Computed values

| compound | space group | case | functional | remark | result |
|---|---|---|---|---|---|
| 4H-SiC | - | point defect Mg_Si, 4H, Si(k) site, q = -2, defect concentration 1×10²⁰ cm⁻³, free-carrier scattering neglected, directionally averaged | HSE06 (partly with r2SCAN force constants) + T-matrix and Boltzmann transport | the same calculation in r2SCAN missed its lab check on dopants that give free carriers | lattice thermal conductivity κL at 300 K in the mass-only approximation for defect scattering 464 W/(m K) |
| beta-Ga₂O₃ | - | point defect Hᵢ, defects of charge +1 at 1 x 10^20 /cm^3, no scattering by free electrons or holes, axis convention a > c > b | PBEsol (partly with r2SCAN force constants) + T-matrix and Boltzmann transport | the same calculation in r2SCAN missed its lab check on dopants that give free carriers; the defect's scattering is probably a little low; rough, as an atom is too loosely held to be harmonic | lattice thermal conductivity κ_lat in the [100] direction at 300 K 11.1 W/(m K); κph (∥ b, T = 300 K) 18.8 W/(m K); lattice contribution to the thermal conductivity normal to both the a and b axes at 300 K 14.5 W/(m K) |
| Mg1 O1 | - | point defect Sb_Mg, charge state +1, free-carrier scattering neglected, defect concentration 1 × 10²⁰ cm⁻³ | r2SCAN + T-matrix and Boltzmann transport | this method missed its lab check on dopants that give free carriers; the defect's scattering is probably a little low | kL (T = 300 K, boundary scattering length 20 nm) 15.2 W/(m K); kL (T = 300 K, boundary scattering length 100 nm) 22.4 W/(m K); kL (T = 300 K, boundary scattering length 1000 nm) 29.0 W/(m K) |
| zinc-blende GeSi | F-43m | Er on Si's site, ordered model, charge +1, Er relaxed off the site, no free-carrier scattering, 1e20 defects/cm³ | r2SCAN + T-matrix and Boltzmann transport | this method missed its lab check on dopants that give free carriers; rough, as its electronic state depends on the k-points; the real, disordered material conducts heat much less well; sensitive to a small gap between the defect's levels | lattice thermal conductivity κL at 300 K in the mass-only approximation for defect scattering 45.3 W/(m K); LTC at 300 K with the defect modelled solely by changes in interatomic force constants 32.8 W/(m K) |
| Ga1 In1 O4 Zn1 | R3m | point defect Au_Zn, ordered approximant, 1e20 defects/cc, each with charge +1, excl. free-carrier scattering, directional avg. | HSE06 (partly with r2SCAN force constants) + T-matrix and Boltzmann transport | the same calculation in r2SCAN missed its lab check on dopants that give free carriers; the real, disordered material conducts heat much less well | lattice thermal conductivity κL at 300 K in the mass-only approximation for defect scattering 19.1 W/(m K) |
| As1 Ga1 | - | point defect H_As, charge state -2, off-site H (interstitial–vacancy-like), free-carrier scattering neglected, defect concentration 1×10²⁰ cm⁻³ | HSE06 (partly with r2SCAN force constants) + T-matrix and Boltzmann transport | the same calculation in r2SCAN missed its lab check on dopants that give free carriers; may not be converged in the phonon mesh; from a small supercell, whose images affect the defect strongly; rough, as an atom is too loosely held to be harmonic | lattice thermal conductivity κL at 300 K in the mass-only approximation for defect scattering 37.5 W/(m K) |
| Si | - | point defect Rh_Si, charge state +1, free-carrier scattering neglected | HSE06 (partly with r2SCAN force constants) + T-matrix and Boltzmann transport | the same calculation in r2SCAN missed its lab check on dopants that give free carriers; from a small supercell, whose images affect the defect strongly | phononic thermal conductivity at 300 K with 1 × 10¹⁷ defects per cubic centimeter 173 W/(m K); phonon thermal conductivity at 300 K and a defect density of 1 × 10¹⁸ cm⁻³ 167 W/(m K); κ_lat(300 K) at a defect concentration of 1×10¹⁹ cm⁻³ 141 W/(m K); lattice thermal conductivity at 300 K for a defect concentration of 1 × 10²⁰ cm⁻³ 79.5 W/(m K); lattice part of the thermal conductivity at 300 K with 1 × 10²¹ defects per cm³ 27.7 W/(m K) |
| In1 P1 | - | point defect Ge_P, charge state -1, free-carrier scattering neglected, defect concentration 1 × 10²⁰ cm⁻³ | PBEsol (partly with r2SCAN force constants) + T-matrix and Boltzmann transport | the same calculation in r2SCAN missed its lab check on dopants that give free carriers; the defect's scattering is probably a little low | kL (T = 300 K, boundary scattering length 20 nm) 3.87 W/(m K); kL (T = 300 K, boundary scattering length 100 nm) 8.78 W/(m K); kL (T = 300 K, boundary scattering length 1000 nm) 18.3 W/(m K) |